{"compound": "Ag4RhCu", "space_group": "I422, tetragonal", "system": "constrained to the Mg4RhCu lattice", "method": "MACE-MPA-0 (machine-learned potential)", "lowest zone-center optical phonon frequency (negative if imaginary) [cm⁻¹]": 31.09}
{"compound": "Sc5C", "space_group": "R-3m, rhombohedral", "method": "DFT-PBEsol", "lowest zone-center optical phonon frequency (negative if imaginary) [cm⁻¹]": 45.61}